Simulation summary

formula  symmetry  system  functional  remark  energy of formation [eV]
Cu3Sn  I4/mmm  neutral vacant tin site, 32-atom cell, Sn-rich  hybrid DFT (HSE06)  doubtful: it includes the strain energy of another functional's geometry  0.83
InGa6P7  R3  neutral P vacancy (site 3 of 3), 28-atom cell, from the pure elements  DFT-PBEsol  -  3.09
Rb5RhSeO2  P4/mmm  neutral Rb vacancy (13-fold site), 36-atom cell, from the pure elements  DFT (r2SCAN)  -  1.87
W3Se2Te4  P-6m2  neutral vacant tellurium site (site 1 of 2), 36-atom cell, from the pure elements  DFT-PBEsol  doubtful: it includes the strain energy of another functional's geometry  2.25
Ge4SSe3  Pc  neutral Ge vacancy (site 4 of 4), 32-atom cell, from the pure elements  PET-OMat-S (machine-learned potential)  doubtful: it includes the strain energy of another functional's geometry  1.08
WMn2Ga  Fm-3m  neutral vacant gallium site, 32-atom cell, from the pure elements  DFT (r2SCAN)  doubtful  2.40
CaTiO3  R-3  neutral vacant oxygen site, 40-atom cell, from the pure elements  DFT (r2SCAN)  -  6.19
Hf3TaS4Se4  Cm  neutral Se vacancy (site 1 of 4), 24-atom cell, from the pure elements  rVV10  -  3.48
KYIn2Br6  R3  neutral yttrium-on-indium antisite defect (site 1 of 2), 30-atom cell, from the pure elements  DFT-PBEsol  doubtful: the run may have ended in a false, metastable or unconverged electronic or spin state  -0.07
Nb4NiGa  P4/mcc  neutral vacant niobium site, 24-atom cell, from the pure elements  PET-MAD-S 1.6 (machine-learned potential)  -  3.25
In8Te3Se4S  P3m1  neutral sulfur-on-tellurium antisite defect (site 2 of 3), 48-atom cell, from the pure elements  rVV10  -  -0.74
BaTi4S8  R-3m  neutral Ba interstitial, 26-atom cell, from the pure elements  MACE-MPA-0 (machine-learned potential)  -  -2.15
MgZn3Si2O8  Imm2  neutral O vacancy (next to 1 Mg, 1 Si and 2 Zn), 28-atom cell, from the pure elements  DFT (r2SCAN)  -  5.63
LaAgCuZn3  P-6m2  neutral helium interstitial defect, 36-atom cell, from the pure elements  DFT-PBEsol  -  1.19
Hf3ZrSe3Te5  P3m1  neutral hafnium self-interstitial, 48-atom cell, from the pure elements  HSE06+D3(BJ)  doubtful: it includes the strain energy of another functional's geometry  -0.52
BaSr2CaSe4  P2/m  neutral calcium-on-barium antisite defect, 32-atom cell, from the pure elements  r2SCAN+rVV10  doubtful: it includes the strain energy of another functional's geometry  0.16
Au5Ag4Zn4  P-1  neutral Au interstitial, 26-atom cell, from the pure elements  DFT-PBEsol  doubtful: the cell, or its vacuum, may be too small for this result  1.11
V2SiN2S2  P-6m2  neutral Si-on-S antisite, 28-atom cell, from the pure elements  DFT-PBEsol  doubtful  2.99
HfNbN2  P-6m2  neutral niobium-on-hafnium antisite defect (site 1 of 2), 48-atom cell, from the pure elements  r2SCAN+SOC  doubtful: it includes the strain energy of another functional's geometry  0.96
Zr4Au3In  P4/mmm  neutral gold self-interstitial, 32-atom cell, from the pure elements  DFT (LDA)  doubtful: it includes the strain energy of another functional's geometry  1.08
La4Sn2O  P21/m  neutral vacant lanthanum site (14-fold site), 28-atom cell, from the pure elements  BEEF-vdW  doubtful: it includes the strain energy of another functional's geometry  2.13
MgPb2Se3  P-3m1  neutral Pb-on-Se antisite (site 4 of 4), 48-atom cell, from the pure elements  hybrid DFT (HSE06)  doubtful: it includes the strain energy of another functional's geometry  4.10
Nb3Rh  P4/mmm  neutral niobium-on-rhodium antisite defect, 32-atom cell, Nb-rich  PET-MAD-S 1.6 (machine-learned potential)  -  -0.33
Ba2YbReO6  Fm-3m  neutral vacant oxygen site, 40-atom cell, from the pure elements  hybrid DFT (HSE06)  doubtful: it includes the strain energy of another functional's geometry  5.67